MnSe (R-3m) by GGA-PBEsol → magnetic moment 0.00 Bohr magnetons per atom
tetragonal vanadium arsenide (V3As2) (P4/m), (110) in-plane biaxial strain of -4.5% by CHGNet 0.3.0 (machine-learned potential) → strain energy 16.62 meV/atom, avg. in-plane stress (+ = tension) -4.329 GPa
C28H16N2 (C2/c), +2.4% shear strain between [010] and [001] by rev-vdW-DF2 → computed E_gap 1.50 eV
ScAuGa (P-6m2) by TM → computed E_gap 0.00 eV
monoclinic scandium hafnium titanium nitride (ScHfTi2N4) (P2/m) by GGA-PBEsol → mean atomic volume 10.2 Å³/atom
ScBN2 (P3m1) by WC → computed direct band gap 1.988 eV
LaAg4Al2 (I4/mmm) by r²SCAN → mean atomic volume 19.3 Å³/atom
PtTeO (P4/mmm) by GGA-PBEsol → vt (polycrystal) 1.912 km s⁻¹, elastic-constant Debye temperature TD 249.7 K
C4H4N8O2 (P21/c), at 6 GPa by PET-OMAD-S+D3(BJ) (machine-learned potential) → wavenumber of the lowest-lying optical phonon at the Brillouin zone centre (negative if imaginary) 88.85 cm⁻¹
Au8AgIn2 (C2/m) by PET-OMAD-S (machine-learned potential) (remark: without LO-TO splitting) → highest-frequency Γ mode without LO–TO splitting 145 cm⁻¹
trigonal Ga5AlAs4Sb2 (P3m1), (0001) in-plane biaxial strain of -1.2% by N12 → strain energy 3.607 meV/atom, avg. in-plane stress (+ = tension) -1.829 GPa
CaCu2GeS4 (I-42m) by AK13 → median photon energy of the optical transitions 6.261 eV
monoclinic barium zinc mercury oxide (Ba2ZnHgO4) (P2/m) by r²SCAN (remark: doubtful) → hole eff. mass (directional harmonic avg.) 1.325 m_e
orthorhombic Ba-Ca-Hg compound BaCa2Hg4 (Immm) by HSE06 → mean atomic volume 30.8 Å³/atom
AuS2Cl (C2221) by r²SCAN (remark: doubtful: the k-points may have missed a band edge, or a crossing of bands) → computed E_gap 1.23 eV
monoclinic copper mercury aluminum sulfide (Cu2HgAl2S5) (Cm) by MACE-MPA-0 (machine-learned potential) → E_f -0.65 eV/atom
orthorhombic Ca-Mg-Rh compound Ca2MgRh2 (Immm) by r²SCAN+SOC → DOS within ~0.2 eV of EF 0.462 states/eV per atom
rhombohedral magnesium gallium oxide (Mg3Ga2O6) (R3m) by MACE-MPA-0 (machine-learned potential) → wavenumber of the lowest-lying optical phonon at the Brillouin zone centre (negative if imaginary) 61.70 cm⁻¹
monoclinic C3ClN (P21/m) by MN15-L → computed E_gap 4.32 eV
orthorhombic La2Cu2AlInGa4 (Pmm2), (100) in-plane biaxial strain of +0.75% by r²SCAN → mean atomic volume 20.1 Å³/atom
InGaF6 (R-3) by r²SCAN (remark: doubtful) → hole eff. mass (directional harmonic avg.) 3.157 m_e
trigonal Rh-Ag-Pt-Al compound RhAgPtAl5 (P3m1) by MS-PBEl → mean atomic volume 15.9 Å³/atom
rhombohedral zinc tin sulfide (ZnSnS3) (R-3) by BEEF-vdW → hole eff. mass (directional harmonic avg.) 0.557 m_e
Hg5Se4Te (P3m1) by Stillinger-Weber (force field) → bulk modulus B0 49 GPa
tetragonal elemental phosphorus (I4/mmm) by LDA → DOS within ~0.2 eV of EF 0.561 states/eV per atom
trigonal Hf4S4Se3Te (P3m1) by LDA → mean atomic volume 22.5 Å³/atom
monoclinic lead metastannate (C2/m), (001) in-plane biaxial strain of -0.75% by r²SCAN+rVV10 → a 14.12 Å, b 3.225 Å, unit-cell parameter c 7.601 Å, mass per unit volume 8.243 g/cm^3, mean nearest-neighbour distance 2.097 Å, shortest Sn–X distance (X in the first shell) 2.038 Å; vs experiment: unstrained PbSnO3 (phase not stated): density 8.1 g/cm³
tetragonal calcium iron nickel silicide (CaFeNiSi2) (I-4m2), (001) in-plane biaxial strain of -1% by GGA-PBEsol → strain energy 2.410 meV/atom, avg. in-plane stress (+ = tension) -2.566 GPa
orthorhombic Mo-Co-Ir compound Mo4Co3Ir (Pmm2), pressure: 4 GPa by r²SCAN → a 4.282 Å, b 5.288 Å, unit-cell parameter c 4.633 Å, mass per unit volume 11.91 g/cm^3, mean nearest-neighbour distance 2.597 Å, shortest Mo–X distance (X in the first shell) 2.579 Å
tetragonal La-Al-Sn compound La12AlSn3 (P4/mmm) by MACE-MPA-0 (machine-learned potential) → bulk modulus B0 38 GPa
rhombohedral Cu-Ni-Al compound CuNiAl12 (R-3), -1% [11-20] uniaxial strain by BEEF-vdW → DOS within ~0.4 eV of EF 0.393 states/eV per atom
Sr4BiSbBr2 (P21/m) by HSE06 → computed direct band gap 1.342 eV